Simulation summary

GaTe (gallium monotelluride), 2D slab by LDA => computed lowest direct bandgap 2.016 eV
PbGeSi2O8 (space group C2) by HSE06@PBE => computed lowest direct bandgap 3.696 eV
CsLiTa2O6 (space group Pmm2, No. 25) by GGA-PBEsol => computed lowest direct bandgap 3.475 eV
Li4GeSiTe6 (space group Cm) by GGA-PBEsol => computed lowest direct bandgap 0.970 eV